compound  space group  case  functional  result
RuNb3  #123  neutral Ru-on-Nb antisite (next to 4 Nb and 4 Ru), 32-atom cell, Ru-rich growth conditions  r2SCAN  defect formation enthalpy ΔH_f 0.5 eV
Ga3Pb3Ge2SbO14  #150  Pb-site Cu, sublattice concentration 1/6  r2SCAN  a-axis length 8.413 Å; cell length c 5.084 Å; atomic volume change ΔΩ/Ω_0 -1.036 %